DFT results

Q: What does HSE06 on r2SCAN geometries give for an O atom (bonded to 1 In, 2 Ga and 1 Zn; to 1 In and 2 Ga without the defect; 3.91 Å from the defect) at an O vacancy holding one H (charge -1; as H on metal; the missing O was bonded to 1 In and 3 Zn; nearest metals In at 1.6 Å, In at 1.8 Å, Zn at 2.0 Å, Zn at 3.6 Å and In at 3.9 Å) in InGaZnO$_{4}$ quenched into the amorphous state at 270 K ps⁻¹ (remark: such values missed their lab check; a learned potential made the glass; metals trap two of the electrons, and in HSE06 such forms are almost never as stable as charge +1; includes a lasting rearrangement of the glass)?
A: The nuclear quadrupole coupling constant C_Q of ¹⁷O is 3.46 MHz.

Q: What does transition-state theory on HSE06-D3(BJ)//r2SCAN+rVV10 with a CCSD(T) cluster correction give for the reaction O-MoCl4* + Si2H6 → O-MoHCl3* + SiH2(SiH3)Cl (ligand swap with a co-reactant; following O-H* + MoCl5 → O-MoCl4* + HCl; the grafted Mo is bonded to one O of the surface) on OH-terminated α-cristobalite SiO$_{2}$(101), 4.9 single SiOH/nm² (1.63 nm² cell) (remark: not checked against measurements)?
A: The log10(rate/s⁻¹) per free site from the gas at 1 Torr, 100 °C is -3.9, the log10(rate/s⁻¹) per free site from the gas at 1 Torr, 200 °C is -2.8, the log10(rate/s⁻¹) per free site from the gas at 1 Torr, 300 °C is -2.1, the log10(rate/s⁻¹) per free site from the gas at 1 Torr, 400 °C is -1.5, the log10(k/s⁻¹) from the adsorbed state at 100 °C is 1.7 and the log10(k/s⁻¹) from the adsorbed state at 200 °C is 3.7.